First-principles data

[r2SCAN+SOC] Al₂Cu₄Y(101) surface [No. 139], 11.9 Å film (remark: doubtful: it includes the strain energy of another functional's geometry): surface energy = 1.58 J/m²
[hybrid DFT (HSE06)] CoTa₂ [No. 140], Hf_Ta, 1 in 16: substitution energy = 0.24 eV
[hybrid DFT (HSE06)] La2Cu3PtGe4 [P-4m2], neutral La vacancy, 30-atom cell, from the pure elements (remark: doubtful: it includes the strain energy of another functional's geometry): formation energy = 5.08 eV
[DFT-PBEsol] AuBa₂As [No. 71]: bulk modulus = 41 GPa
[SCAN+rVV10] PdSrP [No. 187] (remark: doubtful): density of states within about 0.4 eV of the Fermi level = 0.423 states/eV per atom
[PBEsol+DMFT] Pb2RuBiO6 [P21/c], (001) surface, 8.3 Å film (remark: not the ground state): calculated band gap = 0.51 eV
[DFT-PBEsol] Mo₈TaTi₃(001) surface [No. 71], 9.5 Å film: surface energy = 3.90 J/m²
[SevenNet-l3i5 (machine-learned potential)] ZnCuLa₂Si₂(11-20) surface [No. 187], 8.3 Å film: surface energy = 1.16 J/m²